Simulation summary

According to DFT (r2SCAN), cobalt at the tantalum position (Co_{Ta}) in trirutile VTa2O6 (substituted fraction x = 1/8) (remark: not the ground state) has a lattice parameter a of 4.714 Å, a unit cell dimension c of 9.129 Å, an average of the 6 shortest interatomic distances from the doping site of 2.087 Å and a lattice volume change on a per-atom basis of -2.204 %.

According to hybrid DFT (HSE06), carbon at the nitrogen position (CN) (site 2 of 5) in SrCsN9 [#15] (substituted fraction x = 1/36) has a lattice parameter a of 9.361 Å, a b-axis length of 10.29 Å, a unit cell dimension c of 9.109 Å, an average nearest-neighbor distance at the doped site of 1.205 Å and a lattice volume change on a per-atom basis of 0.843 %.